crystal, space group, system, theory, result
B3 P2 Sb1, "Imm2, orthorhombic", +3.6% uniaxial strain along [100], r²SCAN, calculated smallest direct gap 1.013 eV
Cu2ZnBr4, I-42m, -, SCAN+rVV10, hole mass (harmonic mean over directions) 1.080 m_e